Computed values

WC predicts that AuCu3-type LuGa3 has a density of states within about 0.2 eV of the Fermi level of 0.381 states/eV per atom.
rev-vdW-DF2 predicts that a 2D slab of orthorhombic AgF2 (1 monolayer) has a density of states within about 0.2 eV of the Fermi level of 0.869 states/eV per atom.
DFT (PBE) gives LiNiOS (space group R3m, No. 160) a density of states within about 0.2 eV of the Fermi level of 0.640 states/eV per atom and a mean Fermi velocity of 2.568 10⁵ m/s.
DFT-LDA gives the (0001) surface of Mn3Sn (space group P63/mmc) (4.3 Å film) a density of states within about 0.2 eV of the Fermi level of 1.170 states/eV per atom, a spin polarisation near the Fermi level of -58.43 % and a largest spin moment on one atom of 3.638 μB.
r2SCAN meta-GGA gives the (001) PtSn4 surface (space group Ccce, No. 68) (12.8 Å thin film) a density of states within about 0.2 eV of the Fermi level of 0.423 states/eV per atom.
LDA (VWN) gives Janus PtSSe (space group P3m1, No. 156) (remark: doubtful) a density of states within about 0.2 eV of the Fermi level of 0.168 states/eV per atom.
DFT (PBE) gives a (10-10) slab of TaN (≈8 Å thick, Ta → Nb substitution at the outermost Ta sites) a density of states within about 0.2 eV of the Fermi level of 0.424 states/eV per atom.
DFT (PBE) gives the (100) TiTaGeSi3 surface (space group C2, No. 5) (8.5 Å thin film) a density of states within about 0.2 eV of the Fermi level of 0.533 states/eV per atom.
DFT (PBE) gives IrPtO4 (space group Cmmm, No. 65) a density of states within about 0.2 eV of the Fermi level of 0.698 states/eV per atom.
DFT (PBEsol) gives the (100) Mn2Sb surface (space group P4/nmm, No. 129) (3.9 Å thin film) (remark: not the ground state) a density of states within about 0.2 eV of the Fermi level of 0.939 states/eV per atom, a spin polarisation near the Fermi level of -33.25 % and a largest spin moment on one atom of 3.274 μB.
DFT (PBEsol) gives the (110) surface of VFe2Co (space group P4/mmm) (6.1 Å film) (remark: doubtful) a density of states within about 0.2 eV of the Fermi level of 1.036 states/eV per atom, a spin polarisation near the Fermi level of -47.81 % and a largest spin moment on one atom of 2.132 μB.
DFT (PBEsol) gives the (110) Nb surface (9.4 Å thin film) a density of states within about 0.2 eV of the Fermi level of 1.331 states/eV per atom.
PBE+D3 predicts that a 2D slab of CuSnO2 (space group P4mm, No. 99) (1 monolayer) (remark: doubtful: the k-mesh, or the interpolation on it, may be too coarse) has a density of states within about 0.2 eV of the Fermi level of 0.248 states/eV per atom.
PBE+D3(BJ) gives the (001) Li2AgSn2 surface (space group I41/amd, No. 141) (19.8 Å thin film) a density of states within about 0.2 eV of the Fermi level of 0.379 states/eV per atom.
vdW-DF-cx predicts that the (11-20) hexagonal MgB2 surface (6.1 Å thin film) has a density of states within about 0.2 eV of the Fermi level of 0.292 states/eV per atom.
PBE+D3(BJ) predicts that 2H-TaS2 (space group P63/mmc, No. 194) has a density of states within about 0.2 eV of the Fermi level of 0.750 states/eV per atom.